Simulation summary

When the (001) surface of UTcC2 (space group Pnma) (5.5 Å film) is calculated with rVV10+SOC, the electronic density of states near the Fermi level (within about 0.2 eV) is 1.539 states/eV per atom.
We ran HSE03 on monoclinic Pb6S5(110) (space group C2/m) (17.6-Å-thick slab) and found that its electronic density of states near the Fermi level (within about 0.2 eV) is 0.249 states/eV per atom.
When HfTiNi2 (space group P21/m) is calculated with mBEEF, the electronic density of states near the Fermi level (within about 0.2 eV) is 0.628 states/eV per atom.
We ran SG4 on monoclinic TiNb4(100) (space group C2/m) (20.2-Å-thick slab) and found that its electronic density of states near the Fermi level (within about 0.2 eV) is 1.440 states/eV per atom.
We ran hybrid DFT (HSE06) on the (010) surface of CrGa2Sb2 (space group Ibam) (11.7 Å film) and found that its electronic density of states near the Fermi level (within about 0.2 eV) is 0.124 states/eV per atom and its highest spin magnetic moment among all atomic sites is 3.299 μ_B.
We ran DFT (LDA) on the (10-10) surface of Y3Pt2AgIn3 (space group P-62m) (20.0 Å film) (remark: doubtful) and found that its electronic density of states near the Fermi level (within about 0.2 eV) is 0.596 states/eV per atom.
When hexagonal FeCoPt(11-20) (space group P-6m2) (8.2-Å-thick slab) is calculated with DFT (PBEsol), the electronic density of states near the Fermi level (within about 0.2 eV) is 0.779 states/eV per atom, the spin polarisation in the vicinity of the Fermi level is -58.10 % and the highest spin magnetic moment among all atomic sites is 2.915 μ_B.
We ran DFT (PBEsol) on tetragonal Ti3TaIn2(110) (space group P4/mmm) (4.6-Å-thick slab) and found that its electronic density of states near the Fermi level (within about 0.2 eV) is 1.522 states/eV per atom.